InGaZnO4 (amorphous, quench rate = 270 K/ps), Ga atom (bonded to 4 O; 3.47 Å from the defect) at interstitial H (charge +1; as a hydroxyl; nearest metals Ga at 2.6 Å, Zn at 2.7 Å, In at 2.7 Å, In at 3.0 Å and In at 3.0 Å)
functional: HSE06 on r²SCAN geometries
remark: such values missed their lab check; a learned potential made the glass; includes a lasting rearrangement of the glass
nuclear quadrupole coupling constant C_Q of ⁷¹Ga: 10.0 MHz